Simulation summary

formula  space group  case  method  remark  E<sub>vac</sub> − E<sub>CBM</sub> [eV]  lab value
W<sub>2</sub>MoS<sub>4</sub>Se<sub>2</sub>  Cm  two-dimensional (2D) nanosheet, thickness of 2 layers  optB86b-vdW  doubtful  4.04  -
InGaAl3As5  R3m, #160  (11-20) facet, 6.2-Å-thick slab  DFT-LDA  -  5.07  -
chalcopyrite MgSiN<sub>2</sub>(110) surface  -  slab thickness = 14.7 Å  HSE06@PBE  -  2.18  -
Ga4PAs3  R3m  (11-20) surface, 6.0 Å film  DFT (PBEsol)  -  4.72  -
GeBi<sub>2</sub>Te<sub>4</sub>  R3m  two-dimensional (2D) nanosheet, 1L  rev-vdW-DF2  doubtful  4.43  -
GaAlP2  P3m1  (11-20) surface, 3.9 Å film  PBE+D3(BJ)  -  3.77  -
rutile GeO<sub>2</sub>(100) surface  -  slab thickness = 4.4 Å  LAK  -  5.65  -
fergusonite LaNbO<sub>4</sub>(010) surface  -  slab thickness = 17.1 Å  DFT (PBEsol)  -  3.37  -
HfS<sub>2</sub>  -  neutral S vacancy in a sheet, supercell of 36 atoms  HSE06 hybrid DFT  -  4.76  -
rutile HfO<sub>2</sub>(100) surface  P4<sub>2</sub>/mnm  slab thickness = 12.0 Å  DFT-LDA  -  4.06  HfO2 (phase not stated): electron affinity = 2.5 eV
Sn2S3Se  -  Zr substituting for Sn (next to 5 S and 1 Se) in a sheet, 1 in 12  DFT (PBEsol)  -  5.54  -
BiSbTe<sub>3</sub>  P2/m  two-dimensional (2D) nanosheet, 1L  r2SCAN+D4  -  4.15  -
SnPt2S6  -  Se substituting for S (next to 1 Pt and 2 Sn) in a sheet, 1 in 18  r2SCAN meta-GGA  doubtful  4.71  -
Si<sub>2</sub>AsP  -  neutral As vacancy (site 3 of 3) in a sheet, supercell of 36 atoms  HSE03  doubtful  4.74  -
(11-20) Mg3SSeTe surface  P3m1  6.4-Å-thick slab  DFT (PBE)  -  3.29  -
ZnTe(10-10) surface  P6<sub>3</sub>mc  slab thickness = 7.4 Å  DFT-LDA  -  3.88  ZnTe (zincblende, F-43m): electron affinity = 3.53 eV